Simulation summary

Task: estimate the r2SCAN+U result for CuInGaO4 (R3m).
Answer: energy above hull 68 meV/atom and density 6.41 g/cm³